Simulation summary

| formula | symmetry | case | method | result |
|---|---|---|---|---|
| orthorhombic Ir1 Si1 | Pnma | vacancy-mediated Pd diffusion, on Ir's site, paired with a vacancy of Ir, axes b < a < c | r2SCAN meta-GGA | net atomic charge of Pd from Bader analysis, lowest-energy state -0.55 e; Pd magnetic moment in the lowest-energy configuration 0 Bohr magnetons; ΔV_rel (ground state) -3.1 Å^3; shortest Pd-Si distance in the lowest-energy state 2.43 Å; shortest Pd-Ir distance in the lowest-energy state 2.80 Å |
| bare Pd(111) slab | - | surface Pd atom (bonded to 9 Pd, and to O of the adsorbate; 0.1 Å above the adsorbate-free surface's top heavy atom; one of 3 alike) beside intact adsorbed RuO4, coverage 0.95 per nm² | r2SCAN on r2SCAN+rVV10 geometries | ground-state Bader charge of Pd 0.17 e; Bader charge on core-ionised Pd, counting the hole's positive charge 0.30 e |
| cubic W | Pm-3n | substitutional Pd impurity, the lowest of the inequivalent sites | r2SCAN meta-GGA | net Bader charge of palladium -1.04 e; Pd site moment, m(Pd) 0 Bohr magnetons; Ω_rel -2.4 Å^3; nearest Pd–W separation 2.82 Å |